Simulation summary

| crystal | case | method | remark | result |
|---|---|---|---|---|
| amorphous SiO$_{2}$ surface with an OH density of 4.1 nm⁻² | bis(ethylcyclopentadienyl)ruthenium adsorbed on a full inhibitor layer of 1,2,4-triazole (bound by triazole + OH* → C2H2N3* + H2O; 3.4 per nm²), less one molecule per cell,, 1.45 nm² cell, gas at 10 Pa | transition-state theory on HSE06-D3(BJ)//r2SCAN+rVV10 | not checked against measurements; one patch of a glass that a learned potential made; the slab has a lower form; with estimated vibrations | common logarithm of the fraction of sites occupied by the intact molecule at equilibrium at 250 °C, disregarding reactions -5.7 |
| amorphous Si$_{3}$N$_{4}$ with 4.3 NH$_{2}$ and 4.3 NH per 100 Å² of surface | H2 adsorbed on a full inhibitor layer of benzenethiol (bound by PhSH + NH2* → C6H5S* + NH3; 3.4 per nm²), 1.16 nm² cell, gas at 10 Pa | transition-state theory on optB88-vdW//r2SCAN+rVV10 | r2SCAN+rVV10 missed its lab check on layers' densities and losses; one patch of a glass that a learned potential made; the slab has a lower form | common logarithm of the fraction of sites occupied by the intact molecule at equilibrium at 250 °C, disregarding reactions -7.4 |
| TiN(100) (clean surface) | MoO2Cl2 adsorbed on a full inhibitor layer of pyrrole (bound by pyrrole → C4H4N* + ½ H2; 3.9 per nm²), 1.78 nm² cell, gas at 10 Pa | transition-state theory on r2SCAN+rVV10 | not checked against measurements; the inhibitors move aside, over an unknown barrier; with estimated vibrations | common logarithm of the fraction of sites occupied by the intact molecule at equilibrium at 400 °C, disregarding reactions 0.0 |
| bare W(110) | isopropoxodimethylaluminium adsorbed on a full inhibitor layer of bis(dimethylamino)dimethylsilane (bound by SiMe2(NMe2)2 → SiC4H12N* + C2H6N*; 1.3 per nm²), 1.48 nm² cell, gas at 10 Pa | transition-state theory on optB88-vdW//r2SCAN+rVV10 | not checked against measurements; with estimated vibrations | common logarithm of the fraction of sites occupied by the intact molecule at equilibrium at 250 °C, disregarding reactions -7.7 |